Computed values

CuPt-ordered Ga2PAs in R3m by PBEsol => electron effective mass 0.06 mₑ
CdHgZn2S4 in P1, P1 order with 58% unlike pairs by PBEsol => electron effective mass 0.11 mₑ
WSO6 in P4mm by PBEsol => electron effective mass 1.93 mₑ
calcium phosphide in P-3m1 by LDA => electron effective mass 0.60 mₑ